Simulation summary

## BaCe2O4 (Cmcm)
r2SCAN meta-GGA results
remark: the magnetic order is undecided
net magnetization: 0.00 Bohr magnetons per atom